Within PBEsol, CeAu₂Cd [Fm-3m] (remark: doubtful: the average over energy may be far from the value at the Fermi level itself, and can even change the other way) is found to have a DOS near EF (about ±0.2 eV) of 2.002 states/eV per atom. Ti₂VAg [P4₂/mmc] was studied in PBEsol, where its DOS near EF (about ±0.2 eV) equals 0.907 states/eV per atom, its Hill shear modulus equals 71.11 GPa, its aggregate Young's modulus Y (VRH) equals 184.1 GPa, its second-order elastic constant C11 equals 268.2 GPa, its second-order elastic constant C12 equals 83.73 GPa and its second-order elastic constant C13 equals 86.83 GPa.